Simulation summary

Within DFT-r2SCAN, hydrogen–vacancy complex (one H in V_O) in amorphous InGaZnO4 quenched at a rate of 270 K ps⁻¹ (charge -1, with H bonded to In at 1.88 Å, In at 2.07 Å, and 2.62 Å from the nearest O) (remark: a learned potential made the glass; this method's wavenumbers just missed their lab check) is found to have a highest-frequency H vibrational mode (harmonic) of 1354 cm-1 and a QB(H) of -0.47 e.
Gd_Zn in ordered inverse spinel SnZn2O4 (P4122) (on the 4c site with 4 O neighbours at a mean 1.99 Å) was studied in r2SCAN with HSE06 band edges + a hydrogenic model with r2SCAN's band mass (remark: the host's gap may be too narrow; this method missed its lab check; 4f levels left out), where its donor level (1+/0) above Ev equals 3.24 eV and its donor ionization energy (1+/0) equals 0.03 eV.
The etch step (*Si)3SiH + MeOH(g) → (*Si)3Si(OCH3) + H2(g) (MeOH replacing H) on H-terminated Si(111) with one H per top-layer Si atom (1.15 nm² cell) was studied in rev-vdW-DF2//r2SCAN+rVV10 (remark: not checked against measurements), where its E_ads of the reactant prior to reaction (more negative = stronger binding) equals -0.17 eV, its overall reaction energy, separated reactants to separated products equals -0.70 eV, its reaction energy before product desorption, relative to the separated reactants equals -0.76 eV and its reaction energy of the product desorption step equals 0.06 eV.
The reaction O-H* + HfCp2Cl2 → O-Hf(C5H5)2Cl* + HCl (HfCp2Cl2 = dichlorobis(cyclopentadienyl)hafnium) at a full inhibitor layer of acetic acid (bound by AcOH + OH* → C2H3O2* + H2O; 3.4 per nm²) on amorphous SiO2 with 4.1 OH per 100 Å² of surface (1.45 nm² cell) was studied in ωB97M-V//r2SCAN+rVV10 (remark: not checked against measurements; a spectator ligand has slipped on or left its metal; an unconfirmed saddle; one patch of a glass that a learned potential made; the slab has a lower form), where its transition-state energy relative to the separated reactants equals 1.74 eV, its ETS − EIS, with the adsorbed state as initial state (IS) equals 2.79 eV and its increase in TS energy caused by the inhibitor, relative to the uninhibited surface, each at its best site equals 2.17 eV.
interstitial H near the interface of SiO2 on Si(001) under 1.5% biaxial compression (8.3 Å into the Si from interface 1, bonded to 2 Si at charge +1, bonded to 1 Si at charge -1) was studied in DFT-HSE06 (remark: one site in one model; this method missed its lab check; includes rebonding), where its ΔQ between the relaxed geometries of charge states +1 and -1 equals 5.4 amu^½ Å.
Cu3Pt (Pm-3m) was studied in RPBE (remark: not checked against measurements), where its squared free-carrier (Drude) plasma energy equals 40.9 eV².
One Xe atom in amorphous hydrogenated carbon (a-C:H) containing 36 at.% hydrogen (C96H54 model) (at one cell's bottleneck, in a ring of 21 C atoms, centred 1.62 Å from the nearest atom of the undisturbed glass, closest contact Xe to H 2.14 Å, at the transition state) was studied in r2SCAN+rVV10 (remark: the glass is a bond-switching model), where its rigid-host harmonic ω_max of the guest equals 200 cm-1 and its harmonic vibrational frequency of the guest's 2nd highest mode with the glass atoms frozen equals 110 cm-1.
The O_C–Va_Si pair in 4H-SiC (4H polytype, charge -1, spin 1/2, on the hexagonal site of C and the quasi-cubic site of Si, about C1 symmetry, nucleus: C with 3 Si at 1.83 to 1.84 Å, with the most spin) was studied in r2SCAN on HSE06 geometries, where its ∫(ρ↑ − ρ↓) dV over the atom's Voronoi cell equals 0.654 electrons.
Within DFT-r2SCAN, C impurity in the (111) Σ7 twist grain boundary of FCC Cu (one solute atom per 1.16 nm²) (remark: not checked against measurements) is found to have an interstitial-solute surface segregation energy, bulk Cu reference, as-cleaved solute position (negative for favorable segregation) of 0.15 eV.
charge-compensated B-doped HfO2, space group Pbcn (No. 60), 6.25% cation-site doping, 1.56% of O sites vacant (stress-free, one quasi-random Hf30B2O63 cell) was studied in r2SCAN+rVV10, where its effective coordination number of B equals 3.0, its average bond length lav of B equals 1.405 angstrom, its effective coordination number of Hf equals 5.6, its average bond length lav of Hf equals 2.072 angstrom, its effective coordination number of O equals 2.7 and its average bond length lav of O equals 2.004 angstrom.
Within DD-RSH-CAM, Zn_Al in ordered In0.125Al0.875N (Cm) (an ordered alloy, on the 4b site with 4 N neighbours at a mean 1.90 Å) (remark: a lower state may be missing; this method missed its lab check on levels) is found to have a spectral width of the emission at T = 300 K (e⁻ capture, initial q = 0) of 0.55 eV.
Within DFT-PBEsol, N diffusing interstitially in Al (path: the lowest for long-range travel) (remark: this method missed its lab check) is found to have a migration volume (positive if pressure raises the barrier) of -0.6 Å^3, a lowest slope of migration energy vs. tensile biaxial strain in the (111) plane among hop orientations of -16 meV/%, a strain derivative of the migration barrier for biaxial strain in the (111) plane (tensile positive), maximum over orientations of 14 meV/%, a min. dE_m/dε over orientations (uniaxial stress ∥ [100], tensile ε > 0) of -20 meV/% and a largest (most positive) strain coefficient of the migration energy among orientations, under uniaxial tension along [100] of 42 meV/%.
Within r2SCAN-D4/SMD//B3LYP-D4 with 12 explicit outer waters, the aqueous-phase H⁺ dissociation step from HCO3⁻ to CO3²⁻ (ligand, in any protonation state: carbonate) (remark: the method's mean absolute error on like measurements is 2.0 log units) is found to have a pK_a at 25 °C of 9.3.
Within PBEsol + Boltzmann transport with a constant relaxation time, Cu4Sc3Ge4 (Immm) (r2SCAN structure, axes a < b < c) (remark: the same calculation in r2SCAN missed its lab check on Hall coefficients for a constant mean free path; a component's sign depends on the scattering that is assumed; so anisotropic that a polycrystal's value can lie far from the mean) is found to have an ordinary RH at 295 K (H ∥ a, low-field limit, negative if electron-like) of 7.13 ×10⁻¹⁰ m³/C, a normal Hall coefficient at 295 K (low field along b, negative for n-type conduction) of -2.50 ×10⁻¹⁰ m³/C, a low-field ordinary Hall coefficient RH at 295 K for B ∥ c of 10.4 ×10⁻¹⁰ m³/C and a 295 K ordinary Hall coeff. (low field, avg. over directions, − for electrons, + for holes) of 5.02 ×10⁻¹⁰ m³/C.
Within PBEsol ΔSCF on r2SCAN+rVV10 geometries, a C atom (in C4H11HfN2; bonded to 2 H, N and Hf) of the adsorbed product of the step O-Hf(NMe2)3* → O-Hf(NMe2)(NMeCH2)* + HNMe2 (earlier: Hf(NMe2)4 binds at O-H and loses NMe2 as HNMe2) on OH-terminated m-HfO2(-111) (terminal OH: 2.3 nm⁻², bridging OH: 2.3 nm⁻²) (coverage 0.76 per nm²) (remark: its lab check passed, but had no case like this; the product may have lower forms) is found to have a C 1s binding energy (referenced to the vacuum level of the adsorbate-free surface, calibrated to one measured line) of 288.67 eV.
Within r2SCAN + spin-orbit coupling + a Boltzmann size-effect model, FeB-type HfSi (Pnma) (averaged over orientations, single crystal with fully diffuse surfaces) (remark: not checked against measurements; its bulk resistivity comes from a calculation that missed its lab check) is found to have a 295 K resistivity of a square nanowire, 5 nm × 5 nm cross-section of 104 μΩ-cm, a 295 K resistivity of a square nanowire, 10 nm × 10 nm cross-section of 64.6 μΩ-cm, a 295 K resistivity of a square nanowire, 20 nm × 20 nm cross-section of 44.2 μΩ-cm and a 295 K resistivity of a square nanowire, 50 nm × 50 nm cross-section of 32.0 μΩ-cm.
Ta(NH3)F2(ads) → Ta(NH2)F2(ads) + H(ads) on ε-TaN(10-11) (N termination) was studied in harmonic transition-state theory on rev-vdW-DF2 (remark: this method missed its lab check on barriers), where its log10 of the forward rate constant in s⁻¹ at 200 °C equals 6.8, its log10 of the forward rate constant in s⁻¹ at 300 °C equals 7.8, its log10 of the forward rate constant in s⁻¹ at 400 °C equals 8.5 and its log10 kb (s⁻¹ per site, unit coverages) at 300 °C equals -5.0.
The reaction S-H* + MoO2Cl2 → S-MoO2Cl* + HCl (first ligand exchange) on SH/H-terminated Ge(100)-(2×1), one of each per dimer, with all SH groups on the same side of the dimer row (1.28 nm² cell) was studied in HSE06-D3(BJ)//r2SCAN+rVV10 (remark: not checked against measurements), where its adsorption energy before reaction, E(adsorbed) − E(separated) equals -0.83 eV, its reaction energy ΔE, separated reactants → separated products equals -0.29 eV, its energy change from the separated reactants to the separated products, at the energetically preferred site found equals -0.38 eV, its reaction energy ΔE, separated reactants → adsorbed products (before desorption) equals -0.36 eV and its E_des (product) equals 0.07 eV.
an isolated neutral Ta–Os atom pair (lowest electronic state found, spin-unrestricted) was studied in scalar-relativistic r2SCAN, where its ⟨S**2⟩ at r = 0.45 Å equals 0.75, its ⟨S**2⟩ at r = 0.5 Å equals 0.75, its ⟨S**2⟩ at r = 0.6 Å equals 1.76, its ⟨S**2⟩ at r = 0.7 Å equals 3.75, its ⟨S**2⟩ at r = 0.8 Å equals 3.75 and its ⟨S**2⟩ at r = 0.9 Å equals 3.75.
Within rev-vdW-DF2, the reaction Mo(CH3C(CH2)(CH3)N)((CH3)3CN)(N(CH3)2)2* → Mo((CH3)3CN)(N(CH3)2)2* + CH3C(CH2)(CH3)N* on Mo(111) (remark: this method puts whole depositions too far uphill) is found to have a reaction energy relative to isolated adsorbed species, without coadsorbate interactions of -1.62 eV.
H_i defect in amorphous In-Ga-Zn oxide, cation ratio In:Ga:Zn = 2:3:1 (mean over sites) was studied in HISS (remark: a learned potential made the glass; not checked against measurements; in r2SCAN it would probably ionise first at some sites), where its minimum single-hop migration barrier of H among metal sites, q = -1 equals 1.02 eV.
As_N in beta-Si3N4 (P63/m) (on the N site with 3 Si neighbours at a mean 1.74 Å, net spin 1 μB at charge -1 and 0 μB at charge -2, in a metastable form at charge -1) was studied in DFT-HSE06 (remark: one charge is never the lowest (negative U); such values missed their lab check), where its E(q = -1, Req of q = -2) − E(q = -1, Req of q = -1) equals 0.83 eV, its Huang–Rhys factor S for relaxation in charge state -1 from the geometry of charge state -2 equals 20, its effective phonon frequency ħΩ for charge state -1 in the -1/-2 configuration coordinate diagram equals 35 meV, its E(q = -2, Req of q = -1) − E(q = -2, Req of q = -2) equals 0.99 eV, its Huang–Rhys factor S for relaxation in charge state -2 from the geometry of charge state -1 equals 22 and its effective phonon frequency ħΩ for charge state -2 in the -1/-2 configuration coordinate diagram equals 39 meV.
Within DFT-HSE06, TiCuGe (Pnma) (r2SCAN structure, axes b < a < c) is found to have a vF (Fermi-surface average) of 3.54 ×10⁵ m/s.
Within harmonic transition-state theory on RPBE//rev-vdW-DF2, the bond-breaking step that turns adsorbed Hf(NH)Br into adsorbed Hf(NH) plus bromine adatom on Hf/N-terminated HfN(100) (remark: the program warned about an electronic state) is found to have a log10 of the forward rate constant in s⁻¹ at 200 °C of 3.7, a log10 of the forward rate constant in s⁻¹ at 300 °C of 5.2, a log10 of the forward rate constant in s⁻¹ at 400 °C of 6.3 and a log10 kb (s⁻¹ per site, unit coverages) at 300 °C of 10.6.
Within ωB97X-D3(BJ), the gas-phase ligand exchange Si(OCH3)4 + Si2H6 → SiH(OCH3)3 + CH3OSiH2SiH3 is found to have a ΔrS(298 K, 1 bar) of 35.0 J/(mol K) and a change in zero-point energy on reaction of 1.6 kJ mol⁻¹.
Ag_Si in zinc blende Si0.5Ge0.5 (an ordered alloy, in its lowest form at each charge) was studied in DFT-HSE06 (remark: the spin is unsure; not checked against measurements), where its formation energy change ΔE_form of the defect in charge state 0 for a -1.5% hydrostatic change in cell volume equals 61 meV, its formation energy change ΔE_form of the defect in charge state 0 for a +1.5% hydrostatic change in cell volume equals -61 meV, its E_f(ε) − E_f(0) for charge state q = 0, biaxial strain ε = -2% in the (001) plane, most favorable orientation equals -155 meV, its E_f(ε) − E_f(0) for charge state q = 0, biaxial strain ε = +2% in the (001) plane, most favorable orientation equals -276 meV, its formation enthalpy change of the defect in charge state 0 with uniaxial loading along [110] to -1% strain, preferred orientation equals 21 meV and its formation enthalpy change of the defect in charge state 0 with uniaxial loading along [110] to +1% strain, preferred orientation equals -82 meV.
Rh on Zr's site in monoclinic ZrO2 (P21/c) (net spin 0 μB at charge -1 and 1 μB at charge -2) was studied in DFT-r2SCAN (remark: one charge is never the lowest (negative U); the carrier changes its orbital on the way; such barriers missed their lab check, and real ones can be far lower), where its ΔEb for e⁻ capture (Marcus), initial charge state -1 equals 0.03 eV.
gaseous BMe(NH2)⁺ (singlet, cation of: amido(methyl)boron) was studied in ωB97X-D3(BJ), where its Hirshfeld charge of the boron atom equals 0.51 e, its Hirshfeld charge of the methyl ligand equals 0.22 e and its Hirshfeld charge on the NH2 ligand equals 0.27 e.
One N2 molecule in OSG (SiCOH) with one methyl group per three Si atoms (modeled as Si30C10O55H30) (at one cell's lowest site, centred 3.24 Å from the nearest atom of the undisturbed glass, closest contact N to H 2.99 Å, at rest) was studied in r2SCAN+rVV10 (remark: the glass is a bond-switching model), where its rigid-host harmonic ω_max of the guest equals 2500 cm-1, its harmonic vibrational frequency of the guest's 2nd highest mode with the glass atoms frozen equals 90 cm-1, its 3rd highest guest harmonic frequency in the frozen-host approximation equals 60 cm-1, its 4th highest guest harmonic frequency in the frozen-host approximation equals 40 cm-1 and its 5th highest guest harmonic frequency in the frozen-host approximation equals 30 cm-1.
Within r2SCAN+rVV10 + spin-orbit coupling, interstitial vanadium inside the layer in free-standing monolayer 2H-WSe2 (remark: the same atoms are lower as another defect; such values missed their lab check) is found to have a donor level (1+/0) above Ev of 0.65 eV, a donor ionization energy (1+/0) of 0.77 eV, an ε(+1/0) − E_vac of -4.44 eV, an acceptor ionization energy (0/1-) of 1.53 eV, an acceptor level (0/1-) below Ec of -0.11 eV and an ε(0/-1) − E_vac of -3.56 eV.
Within PBEsol at r2SCAN's lattice, the Va_N–H_i pair in GaN (charge +2, C3v symmetry) (remark: the H fills the vacancy) is found to have a ⟨d(H–Ga)⟩ (defect H, 3 neighbors, 72-site cell, 1 k-point) of 2.094 angstrom.
the gas-phase reaction GaCl3(C2H4) → GaCl3 + C2H4 was studied in ωB97M-V//PBE0-D3(BJ) (remark: this method missed its lab check), where its BDE_298 equals 44.7 kJ mol⁻¹, its Gibbs free energy change of the reaction at 298 K and 1 bar equals 6 kJ mol⁻¹, its Gibbs free energy change of the reaction at 500 K and 1 bar equals -22 kJ mol⁻¹ and its Gibbs free energy change of the reaction at 700 K and 1 bar equals -48 kJ mol⁻¹.